First-principles data

| Crystal | Space group | System | Theory | Theoretical E_g^dir [eV] | experiment |
|---|---|---|---|---|---|
| orthorhombic Y₂S₂Se | Immm | same cell size and shape as Sc₂S₂Se | optB88-vdW | 1.762 | - |
| anatase TiO2 | I41/amd | +1.5% uniaxial strain along [100], other dimensions held | HLE17 | 2.432 | unstrained TiO2 (anatase, I41/amd): smallest direct gap 3.5 eV |
| tetragonal MgSn₂S₂Se | I4/mmm | - | WC | 0.655 | - |
| tetragonal ordered K₀.₅Na₀.₅MgP | P4mm | - | BEEF-vdW | 1.449 | - |
| orthorhombic InGa₂P₃ | Cmc2₁ | - | mBJ | 2.061 | - |
| trigonal CdS | P3₁21 | - | B1WC | 2.026 | CdS (P63mc): band gap 2.4 eV (bulk) |
| tetragonal ordered KNa₀.₅Li₀.₅Te | P4̄m2 | - | mTASK | 5.855 | - |
| tetragonal AgAlSnS₄ | I4̄ | biaxially strained by +1.6% in the (001) plane, cell otherwise fixed | TASK | 2.781 | - |